Relaxed structures from a DFT study of an O vacancy near the interface of SiO2 on relaxed Si0.75Ge0.25(001)

They can include metastable forms and reference structures, such as a clean host or a free molecule. Learned potentials proposed many of the starting structures, and made any amorphous part.

A periodic cell (Ge24H4O71Si112, charge -2), relaxed in r2SCAN:
211
Lattice="10.9898 0 0 0 10.9898 0 0.0872 0.6446 30.3031" pbc="T T T"
H 2.749 8.34 0.002
O 10.651 5.234 0.104
O 10.951 0.392 0.31
O 5.317 9.136 0.414
O 3.521 10.97 0.377
Ge 6.623 1.224 0.554
Ge 1.758 7.334 0.578
Si 4.713 4.734 0.736
Si 6.585 6.303 0.76
Si 9.897 10.222 0.815
Si 0.986 1.557 0.86
Si 9.515 4.382 0.904
Si 2.769 0.412 1.821
Si 5.775 8.27 1.752
Si 2.905 5.716 1.928
Si 5.612 2.927 1.955
Si 0.138 8.525 1.952
Si 8.227 0.229 2.071
Si 10.84 2.988 2.21
Si 8.234 5.687 2.279
Si 4.17 1.629 3.284
Si 1.469 4.354 3.292
Si 4.235 7.141 3.259
Si 9.717 7.173 3.344
Si 6.966 9.685 3.293
Si 1.58 9.85 3.254
Si 9.547 1.572 3.511
Si 6.957 4.17 3.486
Ge 5.52 0.124 4.615
Ge 0.077 0.141 4.678
Si 2.821 2.983 4.665
Ge 0.071 5.711 4.694
Ge 5.521 5.653 4.691
Si 2.883 8.477 4.656
Si 8.363 8.464 4.734
Si 8.295 2.923 4.903
Ge 1.463 1.591 6.085
Si 4.146 4.296 6.119
Si 9.699 4.322 6.149
Ge 1.492 7.114 6.093
Ge 6.976 7.052 6.099
Si 4.18 9.793 6.098
Si 9.697 9.786 6.141
Ge 6.894 1.5 6.158
Si 5.55 8.441 7.447
Si 2.832 0.164 7.463
Si 0.063 2.946 7.475
Si 5.508 2.928 7.483
Si 2.816 5.668 7.472
Si 8.332 5.659 7.501
Si 0.059 8.434 7.495
Si 8.335 11.133 7.497
Si 4.156 1.56 8.84
Si 9.677 1.57 8.819
Si 1.462 4.278 8.817
Si 6.953 4.257 8.818
Si 4.173 7.074 8.799
Si 9.672 7.063 8.843
Si 1.477 9.773 8.832
Si 6.953 9.764 8.815
Si 2.816 2.942 10.179
Si 8.328 2.915 10.181
Ge 0.041 5.619 10.194
Ge 5.526 5.643 10.163
Si 2.841 8.414 10.193
Si 8.3 8.422 10.171
Ge 0.059 11.147 10.193
Ge 5.548 11.134 10.192
Ge 1.473 1.583 11.616
Ge 6.969 1.56 11.62
Si 9.653 4.243 11.601
Si 4.152 4.274 11.577
Ge 1.479 7.006 11.606
Ge 6.933 7.048 11.587
Si 4.19 9.747 11.599
Si 9.641 9.757 11.552
Si 5.538 2.974 12.933
Si 8.291 5.619 12.923
Si 10.98 8.373 12.868
Si 2.872 11.141 12.939
Si 0.048 2.94 12.991
Si 2.832 5.577 13.014
Si 5.518 8.386 12.989
Si 8.339 11.103 12.968
Si 1.399 9.737 14.124
Si 4.258 1.565 14.29
Si 9.67 1.552 14.308
Si 6.875 4.354 14.322
Si 9.668 6.96 14.254
Si 6.985 9.69 14.308
Si 1.453 4.23 14.415
Si 4.147 7.007 14.367
Si 8.261 2.961 15.571
Si 2.664 8.381 15.564
Ge 0.087 11.098 15.608
Si 2.821 2.786 15.739
Si 8.349 8.299 15.664
Ge 5.679 11.133 15.661
Ge 0.075 5.702 15.764
Ge 5.564 5.743 15.865
Ge 3.746 10.114 16.712
Si 1.999 0.782 16.841
Si 10.127 9.308 16.826
Si 0.886 7.667 16.95
Si 7.091 1.567 17.002
Si 4.169 4.212 17.079
Ge 9.603 4.226 17.079
Si 7.085 7.086 17.283
H 10.499 3.201 17.79
O 8.336 0.972 17.937
O 3.205 5.05 18.18
H 3.941 9.704 18.164
Si 5.421 2.6 18.266
O 6.376 8.246 18.27
O 9.74 9.761 18.383
O 1.803 0.655 18.517
O 1.092 7.555 18.614
O 4.299 1.467 18.683
Si 8.498 5.686 18.651
Si 8.841 10.92 19.053
O 0.748 5.078 19.277
O 9.657 6.656 19.318
Si 2.857 1.502 19.408
O 2.185 2.952 19.401
Si 2.257 4.532 19.387
Si 0.256 6.587 19.606
O 5.98 3.104 19.715
Si 6.488 9.019 19.678
O 7.491 10.275 19.681
O 7.821 4.946 19.963
O 9.714 0.682 20.215
O 5.032 9.558 20.191
Si 6.517 4.287 20.647
O 2.815 4.966 20.84
O 5.389 5.431 20.792
O 7.022 7.984 20.822
O 3.11 1.089 20.944
O 3.69 7.417 20.881
O 0.6 6.88 21.16
Si 3.979 5.913 21.385
Si 4.177 8.866 21.386
Si 10.249 11.292 21.695
O 2.878 9.684 21.858
O 9.902 9.729 21.897
O 0.843 11.45 21.972
O 6.797 3.6 22.086
Si 2.433 11.221 22.121
Si 6.716 8.023 22.41
O 5.231 8.656 22.625
Si 0.343 6.614 22.725
O 9.468 1.171 22.808
O 3.969 5.857 22.997
O 6.843 6.519 22.953
O 10.847 5.122 23.14
O 10.033 7.466 23.136
O 7.785 8.927 23.208
Si 9.397 8.923 23.192
O 2.979 0.632 23.587
O 4.994 2.251 23.633
Si 6.334 3.143 23.568
O 1.673 6.974 23.593
Si 9.035 1.843 24.21
O 7.48 2.208 24.178
Si 3.033 6.344 24.229
Si 6.996 5.86 24.422
O 9.907 3.158 24.464
O 6.137 4.487 24.458
Si 10 4.755 24.48
Si 3.965 1.438 24.59
O 8.543 5.451 24.597
O 9.907 9.535 24.56
O 2.733 5.066 25.149
O 3.832 7.429 25.127
O 3.073 2.502 25.404
O 9.235 0.87 25.474
O 6.429 6.945 25.491
O 4.708 11.492 25.699
O 10.815 5.213 25.788
Si 10.021 10.502 25.812
O 0.611 10.771 25.999
Si 3.161 3.908 26.181
Si 5.068 7.55 26.183
O 5.191 9.1 26.63
O 4.608 4.131 26.854
Si 4.494 10.523 27.008
O 9.4 9.812 27.135
O 2.897 10.336 27.193
O 2.168 3.907 27.424
Si 10.579 5.176 27.384
Si 1.419 10.916 27.394
O 4.813 6.657 27.505
O 9.085 5.701 27.724
O 1.354 1.47 27.793
O 10.723 3.655 27.97
Si 5.133 5.14 28.008
O 0.688 6.191 28.02
O 6.709 4.798 28.097
Si 1.184 2.984 28.288
O 5.051 11.105 28.425
O 0.645 10.024 28.495
Si 10.077 9.543 28.584
Si 7.952 5.489 28.86
O 10.118 8.001 29.001
Si 0.35 6.99 29.407
O 4.446 4.96 29.455
O 7.385 6.867 29.531
H 7.416 2.394 29.614
O 9.275 10.362 29.71
O 1.57 3.05 29.84
O 8.557 4.517 30.019
Si 5.083 11.24 30.084

A periodic cell (Ge24H4O71Si112, charge +2), relaxed in r2SCAN:
211
Lattice="10.9898 0 0 0 10.9898 0 0.0872 0.6446 30.3031" pbc="T T T"
H 2.754 8.36 0.039
O 10.659 5.264 0.14
O 10.928 0.389 0.327
O 5.295 9.131 0.417
O 3.514 10.958 0.38
Ge 6.608 1.204 0.505
Ge 1.742 7.328 0.515
Si 4.695 4.715 0.686
Si 6.584 6.274 0.713
Si 0.964 1.564 0.82
Si 9.873 10.204 0.761
Si 9.515 4.374 0.858
Si 5.776 8.251 1.716
Si 2.753 0.407 1.792
Si 5.604 2.91 1.918
Si 2.878 5.708 1.879
Si 0.123 8.5 1.91
Si 8.202 0.221 2.034
Si 10.823 2.988 2.201
Si 8.223 5.669 2.258
Si 4.213 7.112 3.218
Si 1.541 9.834 3.214
Si 4.162 1.621 3.251
Si 1.456 4.346 3.256
Si 9.703 7.153 3.303
Si 6.957 9.676 3.261
Si 6.937 4.162 3.444
Si 9.526 1.557 3.465
Ge 5.516 0.124 4.607
Si 2.869 8.466 4.641
Ge 0.079 0.144 4.669
Si 2.814 2.972 4.66
Ge 0.064 5.705 4.678
Ge 5.51 5.666 4.682
Si 8.343 8.453 4.725
Si 8.274 2.916 4.89
Ge 6.885 1.485 6.131
Ge 1.457 1.58 6.063
Si 4.15 4.294 6.089
Si 9.696 4.316 6.113
Ge 6.966 7.038 6.077
Ge 1.482 7.098 6.056
Si 4.178 9.786 6.068
Si 9.699 9.783 6.104
Si 2.83 0.167 7.466
Si 0.069 2.941 7.477
Si 5.512 2.924 7.489
Si 2.815 5.676 7.474
Si 8.328 5.662 7.503
Si 0.071 8.43 7.492
Si 5.555 8.432 7.455
Si 8.329 11.13 7.497
Si 4.163 1.549 8.836
Si 9.683 1.559 8.811
Si 1.457 4.285 8.812
Si 6.95 4.259 8.815
Si 4.185 7.059 8.799
Si 9.684 7.053 8.835
Si 1.473 9.777 8.827
Si 6.948 9.763 8.813
Si 2.82 2.94 10.205
Si 8.335 2.913 10.207
Ge 0.058 5.633 10.224
Ge 5.542 5.65 10.199
Si 2.845 8.414 10.218
Si 8.303 8.421 10.199
Ge 5.565 11.145 10.222
Ge 0.071 11.158 10.219
Ge 1.477 1.581 11.63
Ge 6.978 1.558 11.635
Si 4.166 4.277 11.591
Si 9.67 4.252 11.61
Ge 1.493 7.005 11.62
Ge 6.939 7.05 11.604
Si 4.204 9.753 11.604
Si 9.657 9.763 11.562
Si 11.005 8.381 12.909
Si 0.067 2.949 13.031
Si 5.56 2.977 12.975
Si 8.306 5.631 12.963
Si 5.536 8.395 13.029
Si 8.356 11.114 13.009
Si 2.884 11.153 12.972
Si 2.849 5.592 13.056
Si 1.421 9.748 14.158
Si 4.275 1.563 14.319
Si 9.69 1.559 14.345
Si 9.691 6.965 14.286
Si 7.002 9.698 14.341
Si 6.891 4.367 14.357
Si 4.172 7.011 14.407
Si 1.468 4.242 14.453
Si 8.283 2.979 15.611
Si 2.686 8.391 15.6
Ge 0.106 11.104 15.645
Si 8.364 8.302 15.696
Ge 5.695 11.142 15.696
Si 2.844 2.791 15.767
Ge 0.087 5.708 15.814
Ge 5.589 5.748 15.907
Ge 3.769 10.121 16.75
Si 2.023 0.788 16.872
Si 10.135 9.315 16.861
Si 7.107 1.578 17.034
Si 0.902 7.686 16.984
Si 4.184 4.22 17.114
Ge 9.62 4.234 17.136
Si 7.102 7.098 17.328
H 10.526 3.191 17.8
O 8.369 0.966 17.907
O 3.204 5.082 18.156
H 3.978 9.709 18.194
Si 5.431 2.6 18.313
O 6.385 8.263 18.27
O 9.74 9.764 18.397
O 1.816 0.658 18.525
O 1.112 7.585 18.627
O 4.301 1.473 18.696
Si 8.516 5.704 18.711
Si 8.842 10.933 19.071
O 0.758 5.11 19.25
O 2.189 2.973 19.326
O 9.68 6.691 19.316
Si 2.854 1.524 19.432
Si 2.262 4.553 19.379
Si 0.278 6.613 19.63
O 6.025 3.112 19.726
Si 6.481 9.038 19.694
O 7.47 10.306 19.653
O 7.84 4.961 20
O 9.713 0.707 20.209
O 5.017 9.563 20.174
Si 6.528 4.3 20.685
O 2.831 4.96 20.824
O 5.392 5.436 20.776
O 7.03 8.01 20.826
O 3.691 7.419 20.873
O 3.082 1.133 20.964
O 0.634 6.892 21.169
Si 3.985 5.92 21.384
Si 4.165 8.874 21.383
Si 10.23 11.295 21.698
O 2.862 9.698 21.823
O 9.871 9.729 21.855
O 0.822 11.452 21.975
O 6.789 3.606 22.114
Si 2.41 11.225 22.125
Si 6.711 8.041 22.421
O 5.224 8.677 22.616
Si 0.351 6.625 22.736
O 9.428 1.159 22.803
O 3.966 5.854 22.991
O 6.822 6.531 22.951
O 10.855 5.127 23.12
O 10.032 7.472 23.117
O 7.785 8.931 23.224
Si 9.397 8.931 23.17
O 2.965 0.617 23.589
Si 6.317 3.147 23.597
O 1.676 6.984 23.608
O 4.966 2.27 23.654
Si 9.011 1.84 24.204
O 7.455 2.202 24.203
Si 3.035 6.341 24.226
O 9.891 3.154 24.433
Si 9.994 4.748 24.444
Si 7 5.867 24.416
O 6.136 4.499 24.478
O 9.955 9.566 24.512
Si 3.942 1.432 24.587
O 8.549 5.461 24.579
O 2.733 5.057 25.141
O 3.844 7.415 25.13
O 3.032 2.471 25.419
O 9.234 0.877 25.476
O 6.451 6.946 25.506
O 4.684 11.478 25.695
O 10.818 5.188 25.762
Si 10.028 10.512 25.778
O 0.613 10.79 26.014
Si 3.143 3.89 26.159
Si 5.081 7.54 26.176
O 5.193 9.084 26.651
O 4.594 4.093 26.845
Si 4.482 10.502 26.984
O 9.4 9.788 27.092
O 2.894 10.31 27.234
Si 10.572 5.145 27.342
O 2.16 3.909 27.42
Si 1.418 10.903 27.402
O 4.823 6.639 27.505
O 9.083 5.684 27.705
O 1.37 1.446 27.861
O 10.71 3.637 27.969
Si 5.119 5.114 27.97
O 0.668 6.165 28.013
O 6.69 4.754 28.113
Si 1.179 2.979 28.265
O 5.047 11.098 28.415
Si 10.06 9.53 28.535
O 0.628 10.008 28.505
Si 7.944 5.465 28.815
O 10.087 7.995 29.006
O 4.428 4.937 29.435
Si 0.317 6.981 29.363
O 7.389 6.844 29.514
H 7.426 2.411 29.602
O 9.252 10.348 29.678
O 1.544 3.079 29.841
O 8.558 4.51 30.003
Si 5.062 11.221 30.041

A periodic cell (Ge24H4O71Si112), relaxed in r2SCAN:
211
Lattice="10.9898 0 0 0 10.9898 0 0.0872 0.6446 30.3031" pbc="T T T"
H 2.736 8.338 0.033
O 10.645 5.23 0.117
O 10.926 0.367 0.305
O 5.285 9.129 0.429
O 3.508 10.96 0.375
Ge 6.611 1.204 0.535
Ge 1.733 7.313 0.548
Si 4.694 4.712 0.71
Si 6.568 6.277 0.731
Si 0.957 1.54 0.832
Si 9.871 10.194 0.788
Si 9.501 4.367 0.882
Si 5.769 8.239 1.727
Si 2.743 0.406 1.797
Si 5.602 2.906 1.931
Si 2.881 5.697 1.898
Si 0.118 8.496 1.925
Si 8.208 0.206 2.05
Si 10.819 2.968 2.188
Si 8.213 5.667 2.257
Si 4.22 7.101 3.242
Si 1.55 9.825 3.235
Si 4.16 1.607 3.264
Si 1.45 4.328 3.268
Si 9.7 7.145 3.323
Si 6.95 9.665 3.276
Si 9.534 1.545 3.485
Si 6.94 4.153 3.464
Ge 5.515 0.113 4.606
Si 2.87 8.455 4.645
Ge 0.079 0.134 4.669
Si 2.812 2.961 4.659
Ge 5.519 5.642 4.685
Ge 0.065 5.692 4.672
Si 8.349 8.446 4.726
Si 8.285 2.902 4.885
Ge 6.885 1.479 6.137
Ge 1.457 1.571 6.073
Si 4.145 4.285 6.101
Si 9.699 4.307 6.123
Ge 6.967 7.031 6.085
Ge 1.477 7.087 6.067
Si 4.178 9.778 6.08
Si 9.698 9.777 6.118
Si 5.559 8.426 7.441
Si 2.832 0.159 7.456
Si 0.071 2.935 7.467
Si 5.517 2.912 7.474
Si 2.811 5.667 7.463
Si 8.335 5.651 7.49
Si 0.072 8.421 7.481
Si 8.331 11.13 7.484
Si 4.166 1.546 8.835
Si 9.686 1.555 8.811
Si 1.456 4.279 8.816
Si 6.953 4.252 8.812
Si 9.685 7.043 8.834
Si 4.185 7.055 8.796
Si 1.472 9.772 8.826
Si 6.952 9.759 8.81
Si 2.829 2.936 10.184
Si 8.34 2.91 10.188
Ge 0.058 5.624 10.208
Ge 5.545 5.644 10.167
Si 2.85 8.411 10.196
Si 8.309 8.414 10.173
Ge 5.569 11.14 10.199
Ge 0.074 11.152 10.196
Si 9.665 9.752 11.544
Ge 1.483 1.579 11.614
Ge 6.985 1.551 11.624
Si 9.67 4.245 11.606
Si 4.179 4.273 11.577
Ge 1.494 7.003 11.609
Ge 6.94 7.044 11.585
Si 4.206 9.754 11.597
Si 8.303 5.632 12.936
Si 11.009 8.376 12.884
Si 2.889 11.154 12.95
Si 0.077 2.94 13.004
Si 5.575 2.98 12.95
Si 2.862 5.591 13.022
Si 5.544 8.391 12.999
Si 8.362 11.095 12.972
Si 1.424 9.745 14.142
Si 9.688 1.543 14.305
Si 4.282 1.574 14.297
Si 6.916 4.356 14.348
Si 9.689 6.962 14.266
Si 7.002 9.697 14.324
Si 1.471 4.257 14.423
Si 4.178 7.013 14.387
Si 8.352 3.002 15.589
Si 2.692 8.39 15.582
Ge 0.117 11.11 15.626
Si 2.844 2.803 15.743
Si 8.38 8.311 15.677
Ge 5.708 11.159 15.661
Ge 0.046 5.686 15.791
Ge 5.583 5.734 15.886
Ge 3.782 10.132 16.713
Si 10.153 9.317 16.843
Si 2.038 0.801 16.852
Si 7.127 1.598 16.98
Ge 10.174 3.709 17.039
Si 0.907 7.661 16.952
Si 4.172 4.223 17.112
Si 7.085 7.109 17.287
O 8.339 0.957 17.916
H 9.011 4.614 18.089
O 3.184 5.059 18.183
H 3.991 9.734 18.163
Si 5.474 2.637 18.276
O 6.367 8.264 18.254
O 9.746 9.766 18.388
O 1.872 0.66 18.518
O 1.129 7.569 18.611
O 4.356 1.535 18.767
Si 8.43 5.838 18.854
Si 8.835 10.924 19.056
O 0.72 5.102 19.275
O 9.689 6.745 19.321
Si 2.884 1.531 19.439
O 2.171 2.961 19.392
Si 2.228 4.54 19.392
O 6.193 3.18 19.633
Si 0.289 6.627 19.622
Si 6.464 9.034 19.675
O 7.48 10.278 19.668
O 9.7 0.696 20.211
O 7.827 5.124 20.183
O 5.006 9.565 20.175
Si 6.522 4.316 20.711
O 2.759 4.979 20.85
O 5.321 5.378 20.789
O 6.992 7.98 20.803
O 3.681 7.414 20.867
O 3.095 1.114 20.975
O 0.626 6.913 21.171
Si 3.936 5.913 21.395
Si 4.151 8.869 21.375
Si 10.225 11.293 21.695
O 2.849 9.686 21.832
O 9.875 9.726 21.87
O 0.818 11.452 21.974
O 6.752 3.564 22.115
Si 2.406 11.219 22.128
Si 6.688 8.018 22.399
O 5.209 8.664 22.61
Si 0.34 6.631 22.733
O 9.426 1.153 22.808
O 6.797 6.51 22.939
O 3.938 5.865 23.003
O 10.846 5.133 23.121
O 10.018 7.471 23.12
O 7.763 8.914 23.19
Si 9.374 8.926 23.171
O 2.953 0.605 23.599
Si 6.308 3.124 23.609
O 1.655 6.992 23.619
O 4.966 2.238 23.666
Si 9.018 1.837 24.211
O 7.458 2.192 24.214
Si 3.012 6.348 24.243
O 9.887 3.161 24.419
Si 9.984 4.755 24.448
Si 6.979 5.858 24.412
O 6.123 4.484 24.475
O 9.883 9.552 24.533
Si 3.928 1.419 24.603
O 8.531 5.458 24.565
O 3.821 7.424 25.141
O 2.714 5.061 25.153
O 3.026 2.482 25.408
O 9.262 0.886 25.486
O 6.425 6.944 25.487
O 4.669 11.474 25.714
O 10.796 5.198 25.767
Si 10.017 10.496 25.798
O 0.613 10.723 26.001
Si 3.132 3.892 26.172
Si 5.065 7.538 26.186
O 5.185 9.083 26.651
O 4.583 4.099 26.848
Si 4.475 10.5 27.014
O 9.383 9.796 27.115
O 2.886 10.305 27.242
O 2.145 3.896 27.423
Si 10.557 5.151 27.357
Si 1.403 10.886 27.4
O 4.814 6.633 27.504
O 9.066 5.681 27.708
O 1.328 1.444 27.796
O 10.696 3.634 27.957
Si 5.116 5.11 27.989
O 0.661 6.167 28.01
O 6.688 4.756 28.102
Si 1.158 2.963 28.266
O 5.048 11.093 28.429
O 0.617 10.005 28.507
Si 10.049 9.523 28.562
Si 7.935 5.461 28.836
O 10.087 7.982 28.999
O 4.427 4.933 29.444
Si 0.319 6.97 29.382
O 7.371 6.84 29.516
H 7.42 2.384 29.612
O 9.241 10.334 29.698
O 1.54 3.036 29.827
O 8.547 4.499 30.008
Si 5.065 11.225 30.071

A periodic cell (Ge24H4O71Si112, charge -1, net moment 1 μB), relaxed in r2SCAN:
211
Lattice="10.9898 0 0 0 10.9898 0 0.0872 0.6446 30.3031" pbc="T T T"
H 2.731 8.337 0.017
O 10.624 5.247 0.126
O 10.921 0.401 0.29
O 5.273 9.134 0.421
O 3.496 10.967 0.364
Ge 6.596 1.216 0.53
Ge 1.726 7.32 0.542
Si 4.687 4.707 0.712
Si 6.56 6.278 0.719
Si 9.87 10.216 0.759
Si 0.951 1.562 0.853
Si 9.491 4.372 0.894
Si 5.759 8.242 1.719
Si 2.735 0.41 1.793
Si 5.595 2.912 1.938
Si 2.871 5.702 1.888
Si 0.107 8.513 1.907
Si 8.202 0.215 2.03
Si 10.805 2.98 2.205
Si 8.197 5.676 2.256
Si 4.207 7.108 3.231
Si 1.537 9.833 3.225
Si 4.147 1.614 3.26
Si 1.439 4.344 3.267
Si 9.688 7.161 3.308
Si 6.94 9.676 3.259
Si 9.513 1.551 3.484
Si 6.928 4.162 3.466
Ge 5.506 0.123 4.596
Si 2.855 8.464 4.633
Ge 0.064 0.144 4.66
Si 2.798 2.973 4.652
Ge 0.051 5.711 4.664
Ge 5.502 5.652 4.678
Si 8.336 8.462 4.71
Si 8.269 2.911 4.885
Ge 6.866 1.491 6.135
Ge 1.439 1.586 6.06
Si 4.127 4.299 6.093
Si 9.682 4.324 6.113
Ge 6.95 7.049 6.065
Ge 1.46 7.104 6.061
Si 4.163 9.791 6.064
Si 9.681 9.791 6.107
Si 2.815 0.174 7.437
Si 5.542 8.439 7.423
Si 5.496 2.928 7.466
Si 0.054 2.951 7.454
Si 2.794 5.68 7.455
Si 8.313 5.675 7.47
Si 0.052 8.438 7.472
Si 8.314 11.142 7.478
Si 4.143 1.558 8.82
Si 9.667 1.573 8.799
Si 1.436 4.293 8.805
Si 6.931 4.282 8.791
Si 4.168 7.073 8.782
Si 9.658 7.063 8.821
Si 1.456 9.793 8.809
Si 6.932 9.765 8.796
Si 2.806 2.947 10.171
Si 8.318 2.943 10.157
Ge 0.03 5.642 10.186
Ge 5.527 5.667 10.159
Si 2.827 8.428 10.176
Si 8.285 8.43 10.171
Ge 5.546 11.149 10.176
Ge 0.061 11.172 10.184
Si 9.645 9.781 11.53
Ge 1.462 1.598 11.614
Ge 6.954 1.589 11.571
Si 4.148 4.294 11.557
Si 9.646 4.267 11.588
Ge 1.457 7.027 11.579
Ge 6.918 7.061 11.593
Si 4.182 9.767 11.581
Si 5.549 2.993 12.916
Si 8.286 5.635 12.936
Si 10.977 8.391 12.874
Si 2.867 11.166 12.942
Si 8.343 11.169 12.916
Si 0.049 2.969 12.996
Si 2.815 5.615 12.986
Si 5.511 8.413 12.997
Si 1.397 9.759 14.135
Si 7.014 9.76 14.242
Si 4.25 1.609 14.278
Si 9.675 1.571 14.306
Si 6.873 4.354 14.325
Si 9.645 6.998 14.271
Si 1.445 4.276 14.415
Si 4.148 6.986 14.358
Si 8.277 2.979 15.569
Si 8.27 8.335 15.637
Si 2.674 8.386 15.557
Ge 0.091 11.117 15.618
Ge 5.699 11.178 15.613
Si 2.813 2.814 15.729
Ge 0.062 5.74 15.767
Ge 5.611 5.781 15.854
Ge 3.835 10.077 16.686
Si 2.042 0.776 16.817
Si 10.078 9.314 16.795
Si 0.868 7.707 16.944
Si 6.245 7.954 16.859
Si 7.105 1.585 16.993
Si 4.202 4.232 17.038
Ge 9.651 4.21 17.088
H 10.605 3.157 17.694
O 8.35 0.978 17.913
O 3.245 5.076 18.138
H 4.013 9.744 18.163
Si 5.443 2.625 18.258
O 9.735 9.768 18.358
O 1.847 0.665 18.489
O 6.576 8.095 18.502
O 1.085 7.591 18.603
O 4.341 1.487 18.713
Si 8.545 5.58 18.812
Si 8.861 10.937 19.041
O 0.817 5.103 19.268
Si 2.879 1.514 19.402
O 2.226 2.971 19.368
Si 2.324 4.551 19.362
O 9.695 6.622 19.367
Si 0.301 6.599 19.615
O 6.042 3.16 19.676
O 7.523 10.324 19.708
Si 6.589 9.02 19.805
O 9.761 0.692 20.186
O 7.998 4.828 20.183
O 5.111 9.557 20.269
Si 6.58 4.254 20.71
O 2.921 4.97 20.801
O 5.501 5.448 20.831
O 3.069 1.091 20.944
O 3.787 7.419 20.953
O 7.15 8.088 21.014
O 0.674 6.882 21.166
Si 4.072 5.902 21.401
Si 4.24 8.879 21.455
Si 10.227 11.275 21.68
O 2.91 9.676 21.87
O 9.794 9.73 21.878
O 0.82 11.369 21.988
O 6.74 3.515 22.136
Si 2.417 11.199 22.118
Si 6.75 8.074 22.572
Si 0.385 6.609 22.725
O 5.262 8.716 22.733
O 9.451 1.183 22.774
O 4.005 5.795 23.013
O 10.871 5.12 23.137
O 6.803 6.542 23.052
O 10.079 7.47 23.124
Si 9.439 8.924 23.222
O 7.836 8.901 23.44
O 2.945 0.624 23.59
Si 6.315 3.102 23.632
O 1.713 6.946 23.608
O 4.951 2.254 23.721
Si 9.019 1.823 24.187
O 7.451 2.135 24.215
Si 3.065 6.293 24.231
O 9.865 3.156 24.433
O 6.186 4.452 24.523
Si 10.01 4.747 24.463
Si 7.015 5.841 24.486
O 10.117 9.569 24.508
Si 3.916 1.399 24.621
O 8.577 5.479 24.616
O 2.744 5.01 25.144
O 3.864 7.366 25.148
O 9.266 0.849 25.444
O 3.013 2.431 25.472
O 6.457 6.888 25.602
O 4.662 11.425 25.708
O 10.837 5.156 25.786
Si 10.097 10.515 25.781
O 0.659 10.852 26.055
Si 3.144 3.862 26.189
Si 5.073 7.497 26.228
O 5.19 9.047 26.683
O 4.601 4.066 26.857
Si 4.486 10.472 27.024
O 9.444 9.782 27.073
O 2.902 10.27 27.277
Si 10.575 5.122 27.371
O 2.167 3.914 27.451
O 4.777 6.603 27.548
Si 1.448 10.912 27.458
O 9.079 5.647 27.712
O 1.445 1.45 27.922
O 10.725 3.607 27.979
Si 5.113 5.079 28.006
O 0.664 6.151 28.027
O 6.691 4.747 28.11
Si 1.202 2.982 28.318
O 5.062 11.095 28.425
Si 10.066 9.526 28.542
O 0.634 10.008 28.524
Si 7.941 5.45 28.839
O 10.088 7.986 28.98
Si 0.312 6.972 29.385
O 4.427 4.879 29.459
O 7.379 6.835 29.51
H 7.39 2.394 29.597
O 9.249 10.354 29.661
O 1.55 3.105 29.882
O 8.545 4.492 30.017
Si 5.058 11.232 30.068
